Computed values

| Compound | Case | Method | Remark | Result |
|---|---|---|---|---|
| densified glassy SiO2 | one H2O molecule | transition-state theory on r²SCAN on r²SCAN+rVV10 geometries | not checked against measurements; the glass is a bond-switching model; uncertain by an order of magnitude or more; a real film may be far more permeable; in some cells a lower path may be missing | 5-cell median of log₁₀ permeability at 200 °C in the dilute limit, with permeability in mol·m/(m²·s·Pa) -26.0; 5-cell median of log₁₀ permeability at 400 °C in the dilute limit, with permeability in mol·m/(m²·s·Pa) -22.8; 5-cell median of log₁₀ permeability at 900 °C in the dilute limit, with permeability in mol·m/(m²·s·Pa) -19.5 |
| organosilicate glass (SiCOH) with 25% of the bridging O atoms replaced by CH2 (Si32C16O48H32 supercell) | one CO2 molecule, one simulation cell's bottleneck, Si9C1O8 ring, centered 2.24 Å from the closest atom of the pristine glass, closest contact O···H = 2.08 Å | transition-state theory on r²SCAN+rVV10 | not checked against measurements; the glass is a bond-switching model; a lower path may be missing; uncertain by an order of magnitude or more; a real film may be far more permeable | log₁₀ gas permeability in mol·m/(m²·s·Pa), that cell, dilute limit, 200 °C -25.1; log₁₀ gas permeability in mol·m/(m²·s·Pa), that cell, dilute limit, 400 °C -22.2 |
| a-SiOCN (11 at.% H, Si40O40N18C10H14 supercell) | one Ar atom | transition-state theory on r²SCAN on r²SCAN+rVV10 geometries | not checked against measurements; the glass is a bond-switching model; may hold only below about 10^5 Pa; uncertain by an order of magnitude or more; a real film may be far more permeable | 5-cell median of log₁₀ permeability at 25 °C in the dilute limit, with permeability in mol·m/(m²·s·Pa) -35.8 |